{"compound": "AgTe2I", "space_group": "C2", "method": "r2SCAN+rVV10", "average volume per atom [Å3/atom]": 35.6}